First-principles data

At the r²SCAN level, the WTa₈ (100) surface (I4/mmm, No. 139) (film thickness 9.8 Å) shows a vacuum work function of 3.80 eV.
At the GGA-PBEsol level, the AlCuLu (101̄0) surface (P6̄2m, No. 189) (film thickness 12.1 Å) (remark: doubtful) shows a density of states N(E) averaged over approximately E_F ± 0.2 eV of 0.569 states/eV per atom.
According to BLYP, In₈Ag (I4/mmm, No. 139) (remark: doubtful: it includes the strain energy of another functional's geometry) has a heat of formation of 0.10 eV atom⁻¹.
At the HSE06 level, the WTa₂B₂ (100) surface (P4/mbm, No. 127) (film thickness 12.1 Å) shows a vacuum work function of 4.25 eV.